Computed values

When AlMe2Cl on clean Rh(111) (coverage 1.01 per nm², intact) is calculated with r2SCAN+rVV10 (remark: partly dissociated, with a bond stretched by over 18%; at best metastable, as a reacted form is lower in r2SCAN+rVV10), the shortest bond from adsorbate Al to surface Rh is 2.46 Å, the shortest bond from adsorbate Cl to surface Rh is 2.44 Å, the shortest bond from adsorbate C to surface Rh is 2.14 Å, the largest change in aluminum-carbon bond length on adsorption is 0.437 Å, the largest change in aluminum-chlorine bond length on adsorption is 0.164 Å and the largest change in carbon-hydrogen bond length on adsorption is 0.017 Å.